Simulation summary

ScHfTi2Sb2 in I4mm, (100) surface, 7.9 Å film by GGA-PBEsol => work function 3.95 eV
Ba4LiCu2AgAs4 in Cm by sX-LDA => calculated E$_{gap}$ 0.49 eV
barium palladium antimonide (BaPd$_6$Sb$_4$) in P$\bar{6}$m2, neutral V$_\text{Sb}$ (6-fold site), 33-atom cell by r²SCAN => mean outward NN displacement Δr around the defect 0.198 Å, largest host-atom relaxation distance 0.308 Å
palladium silver boride (Pd$_6$Ag$_2$B) in Fm$\bar{3}$m, (111) surface plane, 13.9 Å film by HSE => electronic density of states near the Fermi level (within about 0.2 eV) 0.211 states/eV per atom